Task: estimate the GGA-PBEsol result for the (001) surface of HfZrSi2 in P21/c (12.2 Å film).
Answer: N(E) within ~0.2 eV of EF 0.594 states/eV per atom

Q: What does GGA-PBEsol give for a slab cut parallel to the (10-10) plane of AuCuSn2 (~7 Å thick, outermost Sn replaced by In) (remark: doubtful)?
A: The N(E) within ~0.2 eV of EF is 0.419 states/eV per atom.

Task: estimate the DFT-LDA result for a 2D sheet of FeSe (iron selenide) in P4/nmm, #129 (2 ML) (remark: doubtful).
Answer: N(E) within ~0.2 eV of EF 0.732 states/eV per atom

Q: What does BLYP give for ZnSnAsSb in R3m, #160 (remark: doubtful)?
A: The N(E) within ~0.2 eV of EF is 0.043 states/eV per atom.

Q: What does GGA-PBEsol give for the (11-20) TaMoCN surface in P3m1, #156 (d_slab = 7.3 Å)?
A: The N(E) within ~0.2 eV of EF is 0.397 states/eV per atom.

Q: What does r²SCAN give for TaNbSe8 in P422?
A: The N(E) within ~0.2 eV of EF is 0.222 states/eV per atom.

Q: What does GGA-PBEsol give for the (10-10) Ti2NbAl3 surface in P-3m1, #164 (d_slab = 15.6 Å)?
A: The N(E) within ~0.2 eV of EF is 0.784 states/eV per atom.

Task: estimate the GGA-PBE result for the (110) surface of TiMoGe2Si2 in F222 (6.3 Å film).
Answer: N(E) within ~0.2 eV of EF 0.651 states/eV per atom

Task: estimate the r²SCAN result for the (11-20) α-CTa2 surface (d_slab = 4.6 Å).
Answer: N(E) within ~0.2 eV of EF 0.721 states/eV per atom

Task: estimate the WC result for L12 LaPb3 in Pm-3m, #221.
Answer: N(E) within ~0.2 eV of EF 0.700 states/eV per atom

Q: What does revPBE give for the (100) Hf4AuCu surface in C2/m, #12 (d_slab = 22.9 Å)?
A: The N(E) within ~0.2 eV of EF is 0.993 states/eV per atom.

Task: estimate the DFT-LDA result for the (311) fcc aluminum surface (d_slab = 3.6 Å).
Answer: N(E) within ~0.2 eV of EF 0.637 states/eV per atom

Q: What does WC give for the (11-20) V2CP MAX phase surface (d_slab = 4.6 Å)?
A: The N(E) within ~0.2 eV of EF is 0.811 states/eV per atom.

Task: estimate the GGA-PBEsol result for the (100) VWSi4 surface in Cmmm, #65 (d_slab = 11.2 Å).
Answer: N(E) within ~0.2 eV of EF 0.667 states/eV per atom

Task: estimate the GGA-PBE result for the (100) ordered PtGe0.5Si0.5 surface in Pmn21, #31 (d_slab = 5.4 Å).
Answer: N(E) within ~0.2 eV of EF 0.451 states/eV per atom

Q: What does r²SCAN give for a slab cut parallel to the (001) plane of CoCu2 (~11 Å thick, outermost Cu replaced by Ag)?
A: The N(E) within ~0.2 eV of EF is 0.724 states/eV per atom, the spin polarization ratio near the Fermi energy is -61.26 % and the largest single-site spin moment (m_max) is 1.872 μB.

Task: estimate the PBE+rVV10L result for the (100) TiVGeSi3 surface in C2, #5 (d_slab = 8.3 Å).
Answer: N(E) within ~0.2 eV of EF 0.652 states/eV per atom

Q: What does GGA-PBE give for the (100) TiVSi2 surface in Immm, #71 (d_slab = 5.1 Å)?
A: The N(E) within ~0.2 eV of EF is 0.759 states/eV per atom.

Task: estimate the GGA-PBEsol result for PtNiSi in I-4m2, #119.
Answer: N(E) within ~0.2 eV of EF 0.515 states/eV per atom and average vF 5.541 10⁵ m/s

Task: estimate the DFT-LDA result for NbWTe4 in Cm.
Answer: N(E) within ~0.2 eV of EF 0.564 states/eV per atom

Q: What does GGA-PBE give for the (001) gamma-nickel surface (d_slab = 3.5 Å)?
A: The N(E) within ~0.2 eV of EF is 1.678 states/eV per atom, the spin polarization ratio near the Fermi energy is -78.74 % and the largest single-site spin moment (m_max) is 0.768 μB.

Q: What does r²SCAN give for the (001) surface of PtCu2Al2 in C2/m (17.8 Å film)?
A: The N(E) within ~0.2 eV of EF is 0.277 states/eV per atom.

Task: estimate the GGA-PBE result for the (111) L12 Fe3Ge surface (d_slab = 4.2 Å).
Answer: N(E) within ~0.2 eV of EF 1.097 states/eV per atom, spin polarization ratio near the Fermi energy -62.00 % and largest single-site spin moment (m_max) 2.362 μB

Task: estimate the GGA-PBE result for the (110) RhPd surface in P4/mmm, #123 (d_slab = 9.6 Å).
Answer: N(E) within ~0.2 eV of EF 1.835 states/eV per atom

Task: estimate the RPBE result for the (010) AuCu3Sn4 surface in C2/m, #12 (d_slab = 4.2 Å) (remark: doubtful).
Answer: N(E) within ~0.2 eV of EF 0.361 states/eV per atom

Task: estimate the GGA-PBE result for the (010) IrPd2NiGe2 surface in P21/m, #11 (d_slab = 7.5 Å).
Answer: N(E) within ~0.2 eV of EF 0.512 states/eV per atom

Q: What does DFT-LDA give for Ti2VCN2 in Immm, #71?
A: The N(E) within ~0.2 eV of EF is 0.455 states/eV per atom.

Q: What does r²SCAN give for Pt3Se4Te2 in P3m1, #156?
A: The N(E) within ~0.2 eV of EF is 0.286 states/eV per atom.

Q: What does GGA-PBE give for the (0001) TaMo4 surface in R-3m, #166 (d_slab = 4.6 Å)?
A: The N(E) within ~0.2 eV of EF is 1.176 states/eV per atom.

Q: What does PBE+D3(BJ) give for a sheet of VPt3Se8 in P-3m1 (1 layer)?
A: The N(E) within ~0.2 eV of EF is 0.330 states/eV per atom, the spin polarization ratio near the Fermi energy is 78.99 % and the largest single-site spin moment (m_max) is 1.254 μB.

Task: estimate the GGA-PBE result for the (110) fcc cobalt surface (d_slab = 3.7 Å).
Answer: N(E) within ~0.2 eV of EF 1.541 states/eV per atom, spin polarization ratio near the Fermi energy -80.32 % and largest single-site spin moment (m_max) 1.867 μB

Q: What does GGA-PBEsol give for the (110) rock-salt niobium carbide surface in Fm-3m, #225 (d_slab = 6.3 Å) (remark: doubtful)?
A: The N(E) within ~0.2 eV of EF is 0.490 states/eV per atom.